DFT results

| Crystal | Symmetry | Case | Functional | Result |
|---|---|---|---|---|
| ZrOsInGa4 | P4/mmm, No. 123 | - | r²SCAN | calculated density 8.91 g/cc; E_coh 4.27 eV per atom; DOS at the Fermi level 0.34 per eV per atom |
| phase II of Ag3Co(CN)6 | - | - | GGA-PBEsol | formation energy from the elements 0.4 eV per atom |
| GdCoGa | Pnma, No. 62 | - | r²SCAN | maximum on-site magnetic moment 7.24 Bohr magnetons; net magnetization 1.35 T; absolute value of the spin polarization at E_F 48 % |
| AgF4 | P2_1/c, No. 14 | - | GGA-PBE | mean atomic volume 17 Å3/atom |
| NaMn2AsTe | I4_1md, No. 109 | transition: Néel | r²SCAN+rVV10 fit to orders, Monte Carlo | T_N from exchange constants fitted to spin-configuration energies 477 K |
| RbFeF4 | Pbcm, No. 57 | - | r²SCAN+U | average discharge voltage to a 1.5 V cutoff vs. Li metal 2.61 V; gravimetric Li capacity (1.5 V lower cut-off) 370 mAh/g; volume change on Li uptake down to 1.5 V 13 % |
| RhIr3S6 | R3, No. 146 | - | r²SCAN | formation energy from the elements -0.5 eV per atom |
| Ba2SnOS3 | Ama2, No. 40 | - | G0W0 with the Bethe-Salpeter equation (from r²SCAN) | computed E_g^opt (G0W0+BSE) 3.94 eV; lowest direct excitonic transition energy from G₀W₀ and the Bethe–Salpeter equation 3.96 eV; computed excitonic binding energy entering the optical bandgap 0.53 eV |